compound	space group	expt.	functional	result
Au2AgGe	P4/mmm	-	DFT-r2SCAN	Ge 4p orbital occupancy per atom 2.7; EF-referenced center of mass of the occupied Ge 4p partial DOS -4.05 eV
tetragonal chromium monoboride	-	CrB (orthorhombic, Cmcm): formation enthalpy -75.4 kJ/mol	DFT-r2SCAN	heat of formation -0.4 eV per atom
Cu3Au2Ga2	C2/m	-	DFT-r2SCAN	electronic density of states N(EF) with SO coupling 0.26 per eV per atom
La12Ni6Ge	Im-3	-	DFT-r2SCAN	volume-normalised absorption cross-section of a small spherical particle in water over 400–700 nm 18 μm²/μm³; volume-normalised absorption cross-section of a small spherical particle in water over 700–1350 nm 4.8 μm²/μm³
Cs2PbFeBr6	Immm	-	r2SCAN+U+rVV10	heat of formation -1.4 eV per atom
Sr2NiPd4Ge3	P-4m2	-	DFT-r2SCAN	mean Bader charge on strontium atoms 1.41 e; mean Bader charge on nickel atoms -0.01 e; mean Bader charge on palladium atoms -0.68 e; mean Bader charge on germanium atoms -0.03 e
Mg4NiGa3	Pmm2	-	DFT-r2SCAN	mean Bader atomic volume of magnesium 6.9 Å^3; mean Bader atomic volume of nickel 26.9 Å^3; mean Bader atomic volume of gallium 29.2 Å^3
CaY4	I4/m	-	DFT-r2SCAN	Y 4d orbital occupancy per atom 2.1; EF-referenced center of mass of the occupied Y 4d partial DOS -0.85 eV
CsCl-type nickel beryllide	-	-	DFT-r2SCAN	imaginary part of the interband dielectric function at 0.5 eV 34; imaginary part of the interband dielectric function at 0.75 eV 25; imaginary part of the interband dielectric function at 1 eV 20; imaginary part of the interband dielectric function at 1.25 eV 18; imaginary part of the interband dielectric function at 1.5 eV 17; imaginary part of the interband dielectric function at 2 eV 17
FePt3	Cmmm	-	DFT-r2SCAN	bulk modulus B 244 GPa
Cs2KCdF6	Fm-3m	-	DFT-r2SCAN	heat of formation -2.6 eV per atom
α-Gd2NCl3	-	-	DFT-HSE06	calculated electronic band gap 4.7 eV
Bi2PdF8	C2/m	-	r2SCAN+rVV10 shifted to the HSE06 gap	RI at 589 nm (38° from the c axis) 1.79; RI at 589 nm (vibration direction 25° from a) 1.87; refractive index nb at 589 nm 1.95
HfZr2Rh	Cmcm	-	DFT-r2SCAN	bulk modulus B 113 GPa
Sr2AuZn	P2_1/m	-	DFT-r2SCAN	unscreened intraband plasma energy 3.79 eV; smallest principal value of unscreened ħω_p 2.80 eV; lowest plasmon energy ħω_pl 4.23 eV; width Δ(ħω) of the transparency band above the plasmon 0.00 eV; plasmonic figure of merit −ε′/ε″ at 633 nm 1.3; absorptance averaged over the solar spectrum in the opaque limit 33 %
Ca2ZnF8	P-1	-	DFT-r2SCAN	modulus of the zinc nuclear quadrupole coupling e²Qq/h 16.0 MHz; highest Zn NQR frequency 4.33 MHz
BaSrCu2Sb2	P-3m1	-	r2SCAN+rVV10	C11 120 GPa; C12 32.8 GPa; C13 29.0 GPa; C33 73.5 GPa; C44 34.3 GPa; C14 3.3 GPa
CoSc6Se5	C2/m	-	DFT-r2SCAN	calculated electronic band gap 0.0 eV
K3LaU2Te6	C2/m	-	DFT-HSE06	calculated direct gap Eg^dir 1.38 eV
Rb3PdO2	Pnnm	-	DFT-HSE06	calculated direct gap Eg^dir 1.89 eV
SrOs2O8	C2/m	-	r2SCAN+rVV10	electric field gradient Vzz at Sr 5.12 ×10²¹ V/m²; ηQ(Sr) 0.79; modulus of the strontium nuclear quadrupole coupling e²Qq/h 37.8 MHz; highest Sr NQR frequency 5.97 MHz
Sr2BiZrO6	P2_1/c	-	DFT-r2SCAN	reflection dip wavelength λ_dip 440 nm; reflectance at the dip 8 %
C16H8O3	P-1	-	r2SCAN+rVV10	mean Bader atomic volume of carbon 10.2 Å^3; mean Bader atomic volume of hydrogen 6.4 Å^3; mean Bader atomic volume of oxygen 17.8 Å^3
cadmium sulphide (CdS)	R3m	CdS (greenockite, hexagonal, P63mc): density 4.82 g/cm³; CdS (phase not stated): cohesive energy 132 kcal/mol (four-coordinate structure)	r2SCAN+rVV10	E_above_hull 0.0 meV per atom; atomization energy per atom 2.99 eV per atom; density 4.79 g/cm3